Calculated properties

[r2SCAN+rVV10] B3 magnesium telluride, Mg–Te antisite pair, charge: 0: E_f (close antisite pair) = 7.10 eV
[r2SCAN with HSE06 band edges] Ca3Al2Si3O12 garnet, B_Si center (remark: further charges may be stable): photoluminescence linewidth at room temperature for recombination of a conduction-band electron with the defect in charge state 0 = 0.85 eV